Simulation summary

compound; symmetry; system; method; remark; result
α-cristobalite SiO2(101) with 4.9 single silanols per nm²; -; reaction O-H* + AlH3(NEtMe2) → O-AlH2(NEtMe2)* + H2 (first ligand exchange), 1.63 nm² cell; r²SCAN+rVV10; -; final length of the Al-O bond formed in the reaction 1.72 Å
gas-phase oxidative addition NbCp(CO)3 + CH3OH → NbH(CH3O)Cp(CO)3; -; -; transition-state theory with Eckart tunneling on ωB97M-V//ωB97X-D3(BJ); "this method missed its lab check on rates; may be far slower at low pressure"; "log10 of the high-pressure-limit rate constant (cm³ molecule⁻¹ s⁻¹) at 100 °C -20.4; log10 of the high-pressure-limit rate constant (cm³ molecule⁻¹ s⁻¹) at 200 °C -19.3; log10 of the high-pressure-limit rate constant (cm³ molecule⁻¹ s⁻¹) at 300 °C -18.4; log10 of the high-pressure-limit rate constant (cm³ molecule⁻¹ s⁻¹) at 400 °C -17.8"
decomposition of chemisorbed or physisorbed Hf(NH₂)F₂ to surface-bound Hf(NH)F₂ and H on Hf/N-terminated HfN(100); -; -; harmonic transition-state theory on r²SCAN+rVV10//rev-vdW-DF2; "the same calculation in rev-vdW-DF2 missed its lab check on barriers; the barrier may be too low, as DFT didn't follow the whole path"; "decadic logarithm of the forward rate coefficient in s⁻¹ at 200 °C 5.5; decadic logarithm of the forward rate coefficient in s⁻¹ at 300 °C 6.8; decadic logarithm of the forward rate coefficient in s⁻¹ at 400 °C 7.7; base-10 logarithm of the per-site reverse rate constant in s⁻¹ at 300 °C and unit coverages 2.2"
GaN(10-10) with one NH₂ on each surface Ga atom and one H on each surface N atom; -; "Cl atom (bonded to Mo; Cl-Mo 2.56 Å) of intact adsorbed MoO2Cl2, adsorbate coverage of 1.01 per nm²"; r²SCAN ΔSCF on r²SCAN+rVV10 geometries; its lab check passed, but had no case like this; EB(Cl 2p3/2) (adsorbate-free surface E_vac = 0, calibrated to one experimental line) 202.09 eV
zinc blende gallium antimonide; F-43m, no. 216; Si_{Sb}-Te_{Sb} complex, charge 0, Cs symmetry, local vibrational mode: the 2nd highest of 3; r²SCAN; -; "fraction of the mode's kinetic energy localized on the defect's Si atom 0.80; fraction of the mode's kinetic energy on a Ga atom 2.43 Å from the defect's Si atom (larger fraction of 2 such atoms) 0.10; lower of the kinetic energy distribution (KED) fractions for the 2 gallium atoms 2.43 Å from the defect's silicon 0.10; angle of the mode eigenvector to a ⟨110⟩ axis at the defect's silicon atom 1 deg"
S-decorated O vacancy near the interface of amorphous SiO₂ on amorphous InGaZnO₄; -; a-InGaZnO₄ side of interface 1, d = 6.4 Å; HISS; "one site in one model; a metastable level in HSE06; the glass itself may hold the carrier; includes a wider rearrangement of the stack; an unsure charge correction; the same calculation in HSE06 missed its lab check"; ε(+5/+4) − E_VBM, a-InGaZnO₄ 0.81 eV
cubic yttria; Ia-3, no. 206; Al_{Y}-Hᵢ complex, charge +2, spin 1/2, on the Y site with 6 O at a mean 2.28 Å, about C1 symmetry, nucleus: O with 1 Al at 1.82 Å and 3 Y at 2.38 to 2.60 Å, 2.93 Å from the atom with the most spin; HSE; -; "¹⁷O HFC principal value Aii (lowest in magnitude) 1.63 MHz; ¹⁷O A-tensor eigenvalue of intermediate magnitude 1.85 MHz; oxygen-17 hyperfine interaction tensor eigenvalue farthest from zero -17.9 MHz; core-polarisation term of the isotropic ¹⁷O HFCC 5.38 MHz"
La/H co-substituted polar orthorhombic Hf₀.₅Zr₀.₅O₂, La at 6.25% of the cation sublattice and H at 3.12% of the anion sublattice; -; fully relaxed, one Hf₁₅Zr₁₅La₂O₆₂H₂ special quasirandom structure (SQS), single-domain, x_1 along the long axis and x_3 along P, with P referenced to fluorite; HSE; not checked against measurements; "piezoelectric tensor element e33 -1.36 C/m²; piezoelectric tensor element e31 -1.94 C/m²; piezoelectric tensor element e32 -1.54 C/m²; piezoelectric tensor element e15 -0.34 C/m²; piezoelectric tensor element e24 0.50 C/m²"
polar orthorhombic (Pca21) Hf0.5Zr0.5O2 with Ba on 3.12% of the cation sites and compensating vacancies on 1.56% of the O sites; -; (111) film at +2% biaxial strain, one quasi-random Zr16Hf15BaO63 cell, lowest unconstrained path found for polarization reversal in 32 formula units; HSE06 on r²SCAN+rVV10 geometries; "not checked against measurements; the saddle is unconfirmed"; activation barrier for ferroelectric switching 23.1 meV per formula unit
bilayer of GaSe-type GaInSe2 (Se-In-Ga-Se from the bottom) on ZrSe2 in AbC AccA stacking; -; sites labeled bottom to top, uppercase for anions and lowercase for cations, strained to the same lattice parameter; optB86b-vdW; not checked against measurements; "Δφ (electrostatic potential in vacuum, above minus below) 308.6 mV; rigid-layer shear (C) mode frequency 14.2 1/cm; rigid-layer compressional mode frequency 28.8 1/cm"
amorphous oxide of In and Zn in the atomic ratio 5:1; -; "H atom (neighbours Zn at 1.70 Å (which has 3 O), In at 1.90 Å (5 O), In at 2.26 Å (5 O); nearest O at 2.35 and 2.39 Å) at interstitial H (charge -1; as H on metal; nearest metals Zn at 1.7 Å, In at 1.9 Å, In at 2.3 Å, In at 3.1 Å and In at 3.4 Å)"; LAK on r²SCAN geometries; "such values missed their lab check, which had only other elements; a learned potential made the glass; usually not the lowest form at this charge"; "²H QCC (C_Q) -0.046 MHz; asymmetry ηQ of the quadrupole coupling tensor 0.81"
amorphous Ga-Zn oxide (Ga:Zn = 1:5); -; "H atom (neighbours Zn at 1.73 Å (which has 3 O), Zn at 1.74 Å (3 O); nearest O at 2.90 and 2.95 Å) at an O vacancy holding two H (charge +2; as one H on metal and a hydroxyl; the missing O was bonded to 4 Zn; nearest metals Zn at 1.9 Å, Zn at 2.0 Å, Zn at 2.4 Å, Zn at 2.7 Å and Zn at 3.5 Å)"; HSE06 on r²SCAN geometries; "such values missed their lab check, which had only other elements; a learned potential made the glass"; "²H QCC (C_Q) 0.041 MHz; asymmetry ηQ of the quadrupole coupling tensor 0.76"
reaction Ru(C6H6)(chd)* → Ru(cyclo[CH2CHCHCHCHCH])(C6H6)* + H* on Al-terminated RuAl(100) precovered with 22.3 Ru per nm²; -; 1.61 nm² cell, chd: 1,3-cyclohexadiene; harmonic transition-state theory on optB88-vdW//rev-vdW-DF2; "the same calculation in rev-vdW-DF2 missed its lab check on clean surfaces' barriers; the surface itself rearranges; an adsorbate's ring lies on the surface, and has nearly left its metal; it may split as it lands; the barrier may be far too high, as the path may not begin at the reactant's lowest pose; the saddle has no imaginary mode on a rigid slab; the program warned about an electronic state; the search may have missed a lower arrangement of the layer; DFT didn't follow the whole path; may be too fast, as any rise to the separated fragments isn't counted"; "decadic logarithm of the forward rate coefficient in s⁻¹ at 200 °C -2.6; decadic logarithm of the forward rate coefficient in s⁻¹ at 300 °C 0.1; decadic logarithm of the forward rate coefficient in s⁻¹ at 400 °C 2.0"
neutral Si–Ge bond hydrolysis in Si(GeH₃)(OH)₂–GeH₃ (SiGe cluster model) in water; -; no extra explicit H2O, [etchant] = 1 M, direct route, no adduct; DLPNO-CCSD(T)/CBS//B3LYP-D4 plus ωB97M-V/SMD solvation; "this method missed its lab check; ωB97M-V's barriers for Ge and SiGe are far above those from measured etch rates"; "free energy of activation ΔG_act (25 °C, max. rise from reactants or any prior minimum) 134.0 kJ/mol; log10 of the per-bond transition state theory rate in s⁻¹ at 25 °C in pure H2O -10.7"
amorphous oxide of In and Zn in the atomic ratio 1:1; -; "O atom (neighbours In at 2.07 Å (which has 5 O), In at 2.21 Å (6 O), In at 2.26 Å (6 O), In at 2.51 Å (5 O); 2.67 Å from the defect) at an O vacancy (charge 0; the missing O was bonded to 4 In; nearest metals In at 1.4 Å, In at 2.0 Å, In at 2.4 Å, In at 2.5 Å and Zn at 3.3 Å)"; r²SCAN with half a core hole; "such values missed their lab check; a learned potential made the glass"; "O K-edge absorption onset shift relative to the same atom without the defect -0.39 eV; ΔE_centroid (O K-edge XAS, relative to the same atom without the defect) -0.13 eV"
gaseous Ti(NMe2)3; -; name: tris(dimethylamido)titanium; binary-encounter-Bethe (BEB) theory on Hartree-Fock orbitals with an ωB97M-V threshold; not checked against measurements; "total ionization cross section at an incident electron energy of 8 eV 0.224 Å²; total ionization cross section at an incident electron energy of 10 eV 0.814 Å²; total ionization cross section at an incident electron energy of 12 eV 1.86 Å²"
S_Si at the (103)[010] symmetric tilt grain boundary in C11b MoSi₂; -; A = 0.99 nm² per solute; r²SCAN; not checked against measurements; E_seg^FS (substitutional in bulk MoSi₂ → as-cleaved surface site, negative = bound) -2.11 eV
m-zirconium dioxide; -; Al_{Zr}-N_{O} complex, charge +3, spin 1/2, on the O site with 3 Zr at a mean 2.09 Å, about C1 symmetry, nucleus: Zr with 7 O at 2.03 to 2.40 Å, 3.38 Å from the atom with the most spin; DD-PBE0 on HSE06 geometries; "the isotropic part is numerically unsure by about 3 MHz; the isotropic part lacks core polarization"; isotropic hyperfine parameter a for zirconium-91 -5.08 MHz
Si–H bond-breaking reaction of the model silicon cluster Si(SiH₃)₃-H with HF₂⁻ in water; -; 4 added explicit waters, c(etchant) = 1 mol/L, along the associative path; ωB97M-V/SMD//B3LYP-D4; this method missed its lab check; "ΔE_elec of the reactant complex vs. separated reactants -25.5 kJ/mol; ΔE_elec of TS1 (Si–F formation, 2 H transfers) vs. separated reactants 20.4 kJ/mol; electronic energy of the adduct intermediate relative to the separated reactants 13.1 kJ/mol; electronic energy of the second transition state (Si–H bond breaking with hydrogen transfer) with respect to the isolated reactants 61.6 kJ/mol; ΔEel(separated reactants → product complex) -65.8 kJ/mol"
ZrSiO4; I41/amd; Al on Si's site next to F on O's site, in its lowest form at each charge; HSE; "the supercell may bias an open shell's anisotropy; not checked against measurements"; "lowest principal value of the defect elastic dipole, q = +1, Fermi energy at the valence-band maximum (expansion positive) 4.8 eV; elastic dipole tensor, middle principal component, q = +1, EF at VBM, positive if the defect expands the lattice 6.2 eV; largest principal elastic dipole component, q = +1, Fermi level referenced to and set at the VBM (positive sign for lattice dilation) 12.9 eV"
indium gallium zinc oxide; R3m, no. 160; Co_{Zn} defect, ordered structural model, 1×10²⁰ neutral defects per cm³, each with 3 unpaired electrons, at 300 K within the RTA; PBEsol (partly with r²SCAN force constants) + T-matrix and Boltzmann transport; "the same calculation in r2SCAN missed its lab check; leaves out scattering by the defect's spin or reorientation; the real, disordered material conducts heat much less well; sensitive to a small gap between the defect's levels"; "phonon frequency at 50% thermal conductivity accumulation 1.7 THz; phonon mean-free-path threshold below which 50% of heat conduction occurs 160 nm"
bare β-Si3N4(0001); -; "C atom (in C6H14NSi; bonded to 2 H and C, and to Si of the surface; C-C 1.58 Å, C-surface Si 1.88 Å) of reacted SiH3(NiPr2) (split into C6H14NSi (on N and Si), H (on Si) and 2 × H (on N)), coverage 0.67 per nm²"; r²SCAN ΔSCF on r²SCAN+rVV10 geometries; "its lab check passed, but had no case like this; the surface is metastable, as it has a lower form; other products may be lower"; EB(C 1s) (adsorbate-free surface E_vac = 0, calibrated to one experimental line) 289.67 eV
monoclinic hafnia; P2₁/c, no. 14; Si_{Hf}-Sr_{Hf} complex, charge -1, spin 1/2, about C1 symmetry, nucleus: Hf with 7 O at 2.05 to 2.23 Å, 2.16 Å from the atom with the most spin; HSE; "this charge is never the stable one; the isotropic part lacks core polarization"; "hafnium-177 hyperfine interaction tensor eigenvalue closest to zero -9.11 MHz; principal component of A(¹⁷⁷Hf) with the second-largest magnitude -9.27 MHz; ¹⁷⁷Hf principal hyperfine coupling constant (largest in magnitude) -10.7 MHz"
GaN (P63mc) at a doping level of 1.2×10²¹ cm⁻³ (2.78% substitution of N by F); -; neutral dopants in periodic images, cell of undoped host at r2SCAN, Cs, no SOC; r²SCAN; "not checked against measurements; another form is close in energy, and other methods may prefer it"; "shift of the valence band maximum on doping, referenced to the host atomic cores -0.073 eV; unfolded weight at the valence band edge Ev 91 %; F character at the top of the valence band 0.3 %"
gas-phase addition Mo((CH3)3CN)2Cl2 + SiH2Cl2 → Mo(SiH2ClNC(CH3)3)((CH3)3CN)Cl3; -; -; ωB97X-D3(BJ); -; "r(Si···Cl) in the product (cleaved bond) 4.06 Å; Si–Cl Mayer bond order in the product (broken bond) 0.00; length of the newly formed Mo–Cl bond in the product 2.37 Å; MBO(Mo–Cl) for the new bond in the product 1.07; length of the newly formed Si–N bond in the product 1.74 Å; MBO(Si–N) for the new bond in the product 0.96"
4H-silicon carbide; P6₃mc, no. 186; S_{C}-Si_{C} complex, 4H polytype, charge 0, C1 symmetry, local vibrational mode: the highest of 3, in a phonon gap; RPBE at r²SCAN's lattice; its lab check passed, but had no case like this; mode frequency (harmonic) 675 1/cm
gaseous SiCl(OH)3; -; name: chlorotrihydroxysilane; G0W0@ωB97X-D3(BJ)//ωB97X-D3(BJ); -; "ionisation energy of occupied level 1, counted from the highest, degenerate levels grouped 12.0 eV; ionisation energy of occupied level 2, counted from the highest, degenerate levels grouped 12.8 eV; ionisation energy of occupied level 3, counted from the highest, degenerate levels grouped 13.4 eV; ionisation energy of occupied level 4, counted from the highest, degenerate levels grouped 14.4 eV; ionisation energy of occupied level 5, counted from the highest, degenerate levels grouped 16.0 eV; ionisation energy of occupied level 6, counted from the highest, degenerate levels grouped 18.4 eV"
bare Cu(100); -; one impact of a neutral 25 eV Ar atom, incident along the normal, on a line that passes 0.95 Å from Cu at the top and 1.75 Å from Cu at the top, slab at 0 K, depths below the host's highest atom, negative above it; r²SCAN molecular dynamics; one trajectory, not a mean; "distance of the incident particle from the nearest target atom 1.2 fs into the simulation 3.98 Å; distance of the incident particle from the nearest target atom 7.1 fs into the simulation 3.36 Å; distance of the incident particle from the nearest target atom 13 fs into the simulation 2.74 Å; distance of the incident particle from the nearest target atom 19 fs into the simulation 2.14 Å; distance of the incident particle from the nearest target atom 25.3 fs into the simulation 1.62 Å; distance of the incident particle from the nearest target atom 29.9 fs into the simulation 1.50 Å"
MgSe₈Zn₇; F-43m, no. 216; Ta_{Zn} defect, ordered-alloy cell, site 4b, Se coordination number 4, mean interatomic distance to these Se atoms 2.47 Å; r²SCAN with HSE06 band edges; "spin-orbit coupling matters here, and is left out; less sure for a partly filled d or f shell; an unsure finite-size correction; the host's gap may be too narrow"; "triple donor level (3+/2+) above Ev 0.57 eV; triple donor level (3+/2+) below Ec 1.92 eV"
tungsten; Pm-3n, no. 223; zinc hopping between interstitial positions; RPBE on r²SCAN geometries; not checked against measurements; dissolution energy of Zn at the rate-limiting saddle point (reference: bulk zinc) 6.95 eV
gaseous Ti(OMe); -; name: methoxotitanium; binary-encounter-Bethe (BEB) theory on G0W0 levels//ωB97X-D3(BJ); "not checked against measurements; a ground state's spin is unsure"; "total ionization cross section at an incident electron energy of 8 eV 0.598 Å²; total ionization cross section at an incident electron energy of 10 eV 1.39 Å²; total ionization cross section at an incident electron energy of 12 eV 2.35 Å²; total ionization cross section at an incident electron energy of 15 eV 3.59 Å²; total ionization cross section at an incident electron energy of 20 eV 5.66 Å²; total ionization cross section at an incident electron energy of 30 eV 8.19 Å²"
defective monolayer MoS₂ (one top-layer V_S per 16 top S sites); -; etch step CH3F(g) → CH3 (near the surface, with no covalent bond to it) + F (on 2 Mo) (CH3F breaking its C-F bond), simulation box with 1.40 nm² in-plane area; HSE06-D3(BJ)//r²SCAN+rVV10; not checked against measurements; "ΔE‡ relative to the adsorbed reactants 1.27 eV; barrier height relative to the separated reactants 1.03 eV; reverse barrier height 0.65 eV; largest energy rise from any state to a later one on the reaction profile (overall barrier) 1.27 eV"